{"formula": "NbRhPdAu", "sg": "I-4m2", "xc": "r²SCAN", "plasma frequency [eV]": 4.58, "rms Fermi velocity [×10⁵ m/s]": 5.47, "resistivity times mean free path [×10⁻¹⁶ Ω m²]": 13.6, "lowest plasma frequency [eV]": 4.32, "highest plasma frequency [eV]": 5.05, "resistivity times mean free path along best axis [×10⁻¹⁶ Ω m²]": 10.8}
{"formula": "W2Mn3Si", "sg": "P6_3/mmc, hexagonal", "xc": "r²SCAN", "plasma frequency [eV]": 1.92, "rms Fermi velocity [×10⁵ m/s]": 1.99, "resistivity times mean free path [×10⁻¹⁶ Ω m²]": 28.8, "lowest plasma frequency [eV]": 1.79, "highest plasma frequency [eV]": 2.17, "resistivity times mean free path along best axis [×10⁻¹⁶ Ω m²]": 23.4}
{"formula": "V3Ru", "sg": "Fm-3m", "xc": "r²SCAN", "plasma frequency [eV]": 5.71, "rms Fermi velocity [×10⁵ m/s]": 5.76, "resistivity times mean free path [×10⁻¹⁶ Ω m²]": 9.42}
{"formula": "Sr2Ir2InSn3", "sg": "Cm", "xc": "r²SCAN", "plasma frequency [eV]": 3.92, "rms Fermi velocity [×10⁵ m/s]": 5.66, "resistivity times mean free path [×10⁻¹⁶ Ω m²]": 19.1, "lowest plasma frequency [eV]": 3.18, "highest plasma frequency [eV]": 4.82, "resistivity times mean free path along best axis [×10⁻¹⁶ Ω m²]": 13.4}
{"formula": "Zr2Pd9Bi", "sg": "P4/mmm, tetragonal", "xc": "r²SCAN", "plasma frequency [eV]": 2.38, "rms Fermi velocity [×10⁵ m/s]": 3.38, "resistivity times mean free path [×10⁻¹⁶ Ω m²]": 32.0, "lowest plasma frequency [eV]": 1.58, "highest plasma frequency [eV]": 2.69, "resistivity times mean free path along best axis [×10⁻¹⁶ Ω m²]": 25.3}
{"formula": "AgGa11Sn", "sg": "C2/m", "xc": "r²SCAN", "plasma frequency [eV]": 6.94, "rms Fermi velocity [×10⁵ m/s]": 9.93, "resistivity times mean free path [×10⁻¹⁶ Ω m²]": 10.8, "lowest plasma frequency [eV]": 6.30, "highest plasma frequency [eV]": 7.61, "resistivity times mean free path along best axis [×10⁻¹⁶ Ω m²]": 9.32}
{"formula": "Ni8Ir2Ge", "sg": "C2/m, monoclinic", "xc": "r²SCAN", "plasma frequency [eV]": 2.88, "rms Fermi velocity [×10⁵ m/s]": 1.84, "resistivity times mean free path [×10⁻¹⁶ Ω m²]": 13.5, "lowest plasma frequency [eV]": 2.57, "highest plasma frequency [eV]": 3.20, "resistivity times mean free path along best axis [×10⁻¹⁶ Ω m²]": 11.0}
{"formula": "Au6Zn8Ge", "sg": "R-3, rhombohedral", "xc": "r²SCAN", "plasma frequency [eV]": 5.01, "rms Fermi velocity [×10⁵ m/s]": 8.19, "resistivity times mean free path [×10⁻¹⁶ Ω m²]": 17.4, "lowest plasma frequency [eV]": 4.18, "highest plasma frequency [eV]": 5.37, "resistivity times mean free path along best axis [×10⁻¹⁶ Ω m²]": 15.8}
{"formula": "YPd2Au6", "sg": "C2/m", "xc": "r²SCAN", "plasma frequency [eV]": 5.21, "rms Fermi velocity [×10⁵ m/s]": 8.29, "resistivity times mean free path [×10⁻¹⁶ Ω m²]": 15.8, "lowest plasma frequency [eV]": 4.57, "highest plasma frequency [eV]": 5.50, "resistivity times mean free path along best axis [×10⁻¹⁶ Ω m²]": 14.0}
{"formula": "Ag2Zn4Al", "sg": "R-3m, rhombohedral", "xc": "r²SCAN", "plasma frequency [eV]": 7.24, "rms Fermi velocity [×10⁵ m/s]": 10.3, "resistivity times mean free path [×10⁻¹⁶ Ω m²]": 10.7, "lowest plasma frequency [eV]": 6.75, "highest plasma frequency [eV]": 8.13, "resistivity times mean free path along best axis [×10⁻¹⁶ Ω m²]": 9.59}
{"formula": "La2NiPt4Si3", "sg": "P-4m2, tetragonal", "xc": "r²SCAN", "plasma frequency [eV]": 3.81, "rms Fermi velocity [×10⁵ m/s]": 3.78, "resistivity times mean free path [×10⁻¹⁶ Ω m²]": 14.1, "lowest plasma frequency [eV]": 1.96, "highest plasma frequency [eV]": 4.46, "resistivity times mean free path along best axis [×10⁻¹⁶ Ω m²]": 10.6}
{"formula": "Co3Ni2Rh2", "sg": "C2/m, monoclinic", "xc": "r²SCAN", "plasma frequency [eV]": 5.46, "rms Fermi velocity [×10⁵ m/s]": 3.67, "resistivity times mean free path [×10⁻¹⁶ Ω m²]": 7.60, "lowest plasma frequency [eV]": 4.74, "highest plasma frequency [eV]": 6.36, "resistivity times mean free path along best axis [×10⁻¹⁶ Ω m²]": 5.28}
{"formula": "Hf4InAl", "sg": "C2/m, monoclinic", "xc": "r²SCAN", "plasma frequency [eV]": 3.30, "rms Fermi velocity [×10⁵ m/s]": 4.36, "resistivity times mean free path [×10⁻¹⁶ Ω m²]": 21.7, "lowest plasma frequency [eV]": 2.32, "highest plasma frequency [eV]": 4.40, "resistivity times mean free path along best axis [×10⁻¹⁶ Ω m²]": 14.2}
{"formula": "ZrFe5", "sg": "P6/mmm, hexagonal", "xc": "r²SCAN", "plasma frequency [eV]": 4.45, "rms Fermi velocity [×10⁵ m/s]": 4.63, "resistivity times mean free path [×10⁻¹⁶ Ω m²]": 12.6, "lowest plasma frequency [eV]": 4.20, "highest plasma frequency [eV]": 4.91, "resistivity times mean free path along best axis [×10⁻¹⁶ Ω m²]": 10.0}
{"formula": "Ba2W2N5", "sg": "C2/m, monoclinic", "xc": "r²SCAN", "plasma frequency [eV]": 1.65, "rms Fermi velocity [×10⁵ m/s]": 3.93, "resistivity times mean free path [×10⁻¹⁶ Ω m²]": 71.5, "lowest plasma frequency [eV]": 0.20, "highest plasma frequency [eV]": 2.77, "resistivity times mean free path along best axis [×10⁻¹⁶ Ω m²]": 25.5}
{"formula": "Y2RuSi2", "sg": "P4/mbm, tetragonal", "xc": "r²SCAN", "plasma frequency [eV]": 3.20, "rms Fermi velocity [×10⁵ m/s]": 4.16, "resistivity times mean free path [×10⁻¹⁶ Ω m²]": 20.9, "lowest plasma frequency [eV]": 2.51, "highest plasma frequency [eV]": 4.26, "resistivity times mean free path along best axis [×10⁻¹⁶ Ω m²]": 13.0}
{"formula": "Ag2Au9Al4", "sg": "P-3m1, trigonal", "xc": "r²SCAN", "plasma frequency [eV]": 6.41, "rms Fermi velocity [×10⁵ m/s]": 10.3, "resistivity times mean free path [×10⁻¹⁶ Ω m²]": 12.8, "lowest plasma frequency [eV]": 5.13, "highest plasma frequency [eV]": 6.97, "resistivity times mean free path along best axis [×10⁻¹⁶ Ω m²]": 11.2}
{"formula": "Sn5Po6", "sg": "C2/m, monoclinic", "xc": "r2SCAN+rVV10", "plasma frequency [eV]": 3.28, "rms Fermi velocity [×10⁵ m/s]": 4.78, "resistivity times mean free path [×10⁻¹⁶ Ω m²]": 23.9, "lowest plasma frequency [eV]": 3.11, "highest plasma frequency [eV]": 3.48, "resistivity times mean free path along best axis [×10⁻¹⁶ Ω m²]": 21.9}
{"formula": "Hf2S", "sg": "P-3m1, trigonal", "xc": "r²SCAN", "plasma frequency [eV]": 3.47, "rms Fermi velocity [×10⁵ m/s]": 6.19, "resistivity times mean free path [×10⁻¹⁶ Ω m²]": 26.6, "lowest plasma frequency [eV]": 3.03, "highest plasma frequency [eV]": 4.22, "resistivity times mean free path along best axis [×10⁻¹⁶ Ω m²]": 20.1}
{"formula": "CsMnN2", "sg": "Cmce, orthorhombic", "xc": "r²SCAN", "plasma frequency [eV]": 1.13, "rms Fermi velocity [×10⁵ m/s]": 1.92, "resistivity times mean free path [×10⁻¹⁶ Ω m²]": 80.5, "lowest plasma frequency [eV]": 0.09, "highest plasma frequency [eV]": 1.66, "resistivity times mean free path along best axis [×10⁻¹⁶ Ω m²]": 41.7}
{"formula": "AuGe2Te2", "sg": "C2/c, monoclinic", "xc": "r2SCAN+rVV10", "plasma frequency [eV]": 3.21, "rms Fermi velocity [×10⁵ m/s]": 5.81, "resistivity times mean free path [×10⁻¹⁶ Ω m²]": 29.2, "lowest plasma frequency [eV]": 2.76, "highest plasma frequency [eV]": 3.52, "resistivity times mean free path along best axis [×10⁻¹⁶ Ω m²]": 26.1}
{"formula": "TaZn", "sg": "P4/mmm, tetragonal", "xc": "r²SCAN", "plasma frequency [eV]": 3.87, "rms Fermi velocity [×10⁵ m/s]": 3.85, "resistivity times mean free path [×10⁻¹⁶ Ω m²]": 14.0, "lowest plasma frequency [eV]": 3.33, "highest plasma frequency [eV]": 4.12, "resistivity times mean free path along best axis [×10⁻¹⁶ Ω m²]": 12.9}
{"formula": "La2Pt3Al4Si", "sg": "P-4m2, tetragonal", "xc": "r²SCAN", "plasma frequency [eV]": 3.93, "rms Fermi velocity [×10⁵ m/s]": 4.75, "resistivity times mean free path [×10⁻¹⁶ Ω m²]": 16.5, "lowest plasma frequency [eV]": 1.90, "highest plasma frequency [eV]": 4.62, "resistivity times mean free path along best axis [×10⁻¹⁶ Ω m²]": 12.2}
{"formula": "SrIn3", "sg": "Cmcm, orthorhombic", "xc": "r²SCAN", "plasma frequency [eV]": 4.16, "rms Fermi velocity [×10⁵ m/s]": 7.28, "resistivity times mean free path [×10⁻¹⁶ Ω m²]": 22.3, "lowest plasma frequency [eV]": 3.67, "highest plasma frequency [eV]": 4.39, "resistivity times mean free path along best axis [×10⁻¹⁶ Ω m²]": 20.3}
{"formula": "Zn2Sn", "sg": "Imm2, orthorhombic", "xc": "r²SCAN", "plasma frequency [eV]": 6.59, "rms Fermi velocity [×10⁵ m/s]": 11.1, "resistivity times mean free path [×10⁻¹⁶ Ω m²]": 13.3, "lowest plasma frequency [eV]": 6.10, "highest plasma frequency [eV]": 7.18, "resistivity times mean free path along best axis [×10⁻¹⁶ Ω m²]": 11.7}
{"formula": "MgRh2Sb", "sg": "P4/mmm, tetragonal", "xc": "r²SCAN", "plasma frequency [eV]": 5.92, "rms Fermi velocity [×10⁵ m/s]": 8.58, "resistivity times mean free path [×10⁻¹⁶ Ω m²]": 12.8, "lowest plasma frequency [eV]": 4.78, "highest plasma frequency [eV]": 7.71, "resistivity times mean free path along best axis [×10⁻¹⁶ Ω m²]": 7.57}
{"formula": "CaSc3Cu8", "sg": "P3m1, trigonal", "xc": "r²SCAN", "plasma frequency [eV]": 3.72, "rms Fermi velocity [×10⁵ m/s]": 3.64, "resistivity times mean free path [×10⁻¹⁶ Ω m²]": 13.6, "lowest plasma frequency [eV]": 3.35, "highest plasma frequency [eV]": 3.89, "resistivity times mean free path along best axis [×10⁻¹⁶ Ω m²]": 12.7}
{"formula": "MgPdZnGa2", "sg": "P2_1/m, monoclinic", "xc": "r²SCAN", "plasma frequency [eV]": 4.78, "rms Fermi velocity [×10⁵ m/s]": 8.19, "resistivity times mean free path [×10⁻¹⁶ Ω m²]": 19.0, "lowest plasma frequency [eV]": 3.21, "highest plasma frequency [eV]": 5.48, "resistivity times mean free path along best axis [×10⁻¹⁶ Ω m²]": 15.3}
{"formula": "Cr5Rh6Zn", "sg": "Immm, orthorhombic", "xc": "r²SCAN", "plasma frequency [eV]": 3.20, "rms Fermi velocity [×10⁵ m/s]": 2.37, "resistivity times mean free path [×10⁻¹⁶ Ω m²]": 12.7, "lowest plasma frequency [eV]": 2.95, "highest plasma frequency [eV]": 3.35, "resistivity times mean free path along best axis [×10⁻¹⁶ Ω m²]": 11.5}
{"formula": "Ni2AgGa2", "sg": "P4/mbm", "xc": "r²SCAN", "plasma frequency [eV]": 4.78, "rms Fermi velocity [×10⁵ m/s]": 5.13, "resistivity times mean free path [×10⁻¹⁶ Ω m²]": 12.4, "lowest plasma frequency [eV]": 4.42, "highest plasma frequency [eV]": 5.42, "resistivity times mean free path along best axis [×10⁻¹⁶ Ω m²]": 8.49}
{"formula": "SrAu3Sc4O12", "sg": "Im-3, cubic", "xc": "r²SCAN", "plasma frequency [eV]": 0.95, "rms Fermi velocity [×10⁵ m/s]": 1.04, "resistivity times mean free path [×10⁻¹⁶ Ω m²]": 60.2, "spin polarisation of current [%]": -98}
{"formula": "IrAuSn2", "sg": "P-3m1, trigonal", "xc": "r²SCAN", "plasma frequency [eV]": 6.58, "rms Fermi velocity [×10⁵ m/s]": 9.54, "resistivity times mean free path [×10⁻¹⁶ Ω m²]": 11.0, "lowest plasma frequency [eV]": 4.42, "highest plasma frequency [eV]": 7.43, "resistivity times mean free path along best axis [×10⁻¹⁶ Ω m²]": 8.75}